Compound, Case, Functional, Remark, Result
"Ge(100) (2×1) surface with two H per dimer, one on each dimer atom", "reaction Ge-H* + AlMe2(OiPr) → Ge-Me* + AlHMe(OiPr) (ligand's swap with surface hydrogen), 1.28 nm² cell", HSE06-D3(BJ)//r²SCAN+rVV10, not checked against measurements, "Ea (relative to the adsorbed state) 1.13 eV; ETS relative to separated reactants 0.38 eV; ΔE‡_rev (adsorbed products) 0.97 eV; max(Ej − Ei) over all states i and later states j of the reaction path, including the desorbed state 1.13 eV"
amorphous SiO2 of low density, "reaction Si-O + NH3 → Si-NH2 + H-O of one molecule with one Si-O bond, at one 1.61 Å bond picked as typical, with the attacked Si bonded to 4 O, and the leaving O to 2 Si at an angle of 146° to the bond", r²SCAN on r²SCAN+rVV10 geometries, "barely checked against measurements; the glass is a bond-switching model; probably about 0.2 eV too low, to judge by coupled cluster on molecules; the starting state may be no true minimum", ΔE‡ relative to the molecule's lowest minimum beside the bond 2.15 eV
β-Si3N4(0001) with 6.0 Cl and 6.0 NH per nm², "etch step (*N)2(*NH)SiCl + HF(g) + HF(g) → (*N)2SiClF + *NH2 + HF(g) (HF breaking the Si-N back bond (to *NH), with a second HF as the proton's relay), 1.50 nm² cell", HSE06-D3(BJ)//r²SCAN+rVV10 with a CCSD(T) cluster correction, r2SCAN+rVV10 missed its lab check on barriers; a higher saddle may lie on the way; the path runs on past a lower adduct, "forward barrier from the adsorbed state 1.92 eV; TS energy relative to isolated reactants 1.47 eV; reverse activation energy from an intermediate 1.05 eV; max(E_later − E_earlier) over all pairs of states on the reaction pathway, desorption included 1.96 eV"
"Si(100) (2×1) surface with two H per dimer, one on each dimer atom", "reaction Si-H* + FeCp2 → Si-Fe(C5H5)* + CpH (ligand exchange on a hydrogen-ended surface), 1.18 nm² cell", HSE06-D3(BJ)//r²SCAN+rVV10, not checked against measurements; a spin crossing wasn't calculated, "Ea (relative to the adsorbed state) 2.16 eV; ETS relative to separated reactants 1.55 eV; activation energy of the reverse step, largest rise from a minimum to a saddle 0.17 eV"
otherwise H-covered Si(110), "reaction CH3* + H* → CH4(g) (recombinative desorption) at two top atoms that face each other across a trough (Si-CH3 and Ge-H), 1.25 nm² cell", HSE06-D3(BJ)//r²SCAN+rVV10 with a CCSD(T) cluster correction, r2SCAN+rVV10 missed its lab check on barriers, ETS − EIS (activation barrier from the start of the path) 2.98 eV